Computed values

- β-Ga2O3 (space group C2/m), copper atom occupying a gallium lattice site, charge -1, spin 1/2, on the Ga site with 6 O at a mean 2.00 Å, about C1 symmetry, nucleus: O with 2 Ga at 1.82 Å and 1 Cu at 1.95 Å, 1.95 Å from the atom with the most spin: hybrid DFT (HSE06) ¹⁷O HFC principal value A_ii (lowest in magnitude) -50.5 MHz, intermediate-magnitude principal value of the ¹⁷O hyperfine tensor -50.6 MHz, ¹⁷O principal hyperfine coupling constant (largest in magnitude) -75.5 MHz, core-polarisation term of the isotropic ¹⁷O HFCC 5.33 MHz
- monoclinic HfO2 (space group P2_1/c), magnesium diffusing interstitially, path: the lowest for long-range travel within one plane, charge +2: DFT-PBEsol (remark: not checked against measurements) migration barrier 2.61 eV
- CoCp(CO)2 adsorbed on bare Ir(111), coverage 0.98 per nm², reacted: split into CoC5H5 (on Ir) and 2 × CO (on Ir), 2 Co-C bonds opened: vdW-DF2 (remark: the same calculation in r2SCAN+rVV10 missed its lab check; other products may be lower) energy change on reactive adsorption of the gas-phase molecule (negative if exothermic) -3.14 eV
- B2Zr (space group P6/mmm), AlB2-type structure, in shear on (11-22) along [11-2-3], other stresses relaxed: DFT (r2SCAN) (remark: past the first instability in r2SCAN) interatomic distance of the B-B neighbours stretched most by the load at 21% strain in shear 2.014 Å, interatomic distance of the B-B neighbours stretched most by the load at 24.5% strain in shear 2.055 Å, interatomic distance of the B-B neighbours stretched most by the load at 28% strain in shear 2.094 Å, interatomic distance of the B-B neighbours stretched most by the load at 31.5% strain in shear 2.136 Å, interatomic distance of the B-B neighbours stretched most by the load at 35% strain in shear 2.181 Å, interatomic distance of the B-B neighbours stretched most by the load at 38.5% strain in shear 2.228 Å
- elementary step SiIOH* + * → SiOH* + I* on tetragonal MoSi2(112) with Si termination: rev-vdW-DF2 (remark: not checked against measurements; the surface itself rearranges) reaction energy for separately adsorbed reactants and products -0.24 eV
- beta-Si3N4 (space group P63/m), Pt on Si's site, charge +1, spin 1/2, about Cs symmetry, nucleus: Si with 4 N at 1.72 to 1.75 Å, 2.98 Å from the atom with the most spin, mean of 2 alike: hybrid DFT (HSE06) (remark: the isotropic part lacks core polarization) ²⁹Si a_iso -6.02 MHz, ²⁹Si anisotropic HFCC A_aniso (A∥ = A_iso + 2A_aniso) -0.83 MHz
- pristine Ru(0001), reaction Hf(OtBu)4 → C16H35HfO4* + H* (by C-H scission; Hf(OtBu)4 = tetrakis(tert-butoxo)hafnium) at a full inhibitor layer of butanal (bound by butanal → C4H7O* + ½ H2; 3.8 per nm²), 1.57 nm² cell, gas at 10 Pa: transition-state theory on r2SCAN+rVV10 (remark: not checked against measurements; the inhibitors move aside, over an unknown barrier; with estimated vibrations) activation energy of the reaction from the adsorbed state, from the local Arrhenius slope at 250 °C 1.63 eV, log10 of the frequency factor for reaction of the adsorbed molecule in s⁻¹ at 250 °C 11.4, log10 k_fwd (k_fwd in s⁻¹, adsorbed reactant) at 250 °C -4.3, log10(k_−1/s⁻¹) for the reverse step at 250 °C 12.1, lg of the reactive collision probability at the surface at 250 °C -15.6
- clean RuAl(110) surface, Co atom (bonded to 5 C and Co, and to 2 Al and Ru of the surface) of intact adsorbed dicobalt hexacarbonyl tert-butylacetylene, coverage 1.00 per nm²: PBEsol ΔSCF on r2SCAN+rVV10 geometries (remark: not checked against measurements; at best metastable, as a reacted form is lower; less sure for a transition metal in a compound) core-level Co 2p3/2 binding-energy shift (relative to Co bonded to 5 C and Co in gaseous CCTBA, after adding the adsorbate-free surface's work function) -2.92 eV
- amorphous SiO2 with 4.1 OH/nm², reaction [C2H3O2]* + Hf(MeCp)2Me(OMe) → Me* + [C2H3O2]Hf(MeCp)2(OMe) (Hf(MeCp)2Me(OMe) = methoxo(methyl)bis(methylcyclopentadienyl)hafnium) at a full inhibitor layer of acetic acid (bound by AcOH + OH* → C2H3O2* + H2O; 3.4 per nm²), less one molecule per cell,, 1.45 nm² cell: r2SCAN+rVV10 (remark: not checked against measurements; an unconfirmed saddle; one patch of a glass that a learned potential made; the slab has a lower form) apparent barrier (transition state vs. separated reactants) 1.05 eV, activation energy from the adsorbed state 2.13 eV
- removal of one chlorine atom from an isolated YCl2I molecule to leave YClI: ωB97M-V//ωB97X-D3(BJ) (remark: not checked against measurements) bond dissociation energy D_0 5.37 eV
- amorphous HfO2 between TaN(001) electrodes, Ta atom (bonded to 5 N at 2.13 to 2.26 Å; in the electrode's outer plane) in a stack: LAK ΔSCF on r2SCAN geometries (remark: atoms' shifts narrowly missed their lab check; one small model of the interface) Ta 4f binding energy relative to gas-phase TaF5 (solid referenced to the Fermi level, gas to the vacuum level) -11.87 eV, Ta 4f CLS vs. mean BE inside the electrode -0.21 eV
- gaseous AlCl(AsH3), name: (arsine)chloroaluminium: PBE0-D3(BJ)//ωB97X-D3(BJ) (remark: not checked against measurements) ionization energy without geometry relaxation 8.33 eV, adiabatic IP 7.54 eV, EA_ad 0.42 eV, negative-ion vertical detachment energy 0.67 eV